First-principles data

Ca3ScAl8 in R3m by DFT (r2SCAN) (remark: the crystal is unstable) → energy liberated on incorporation of F2 12.97 eV per molecule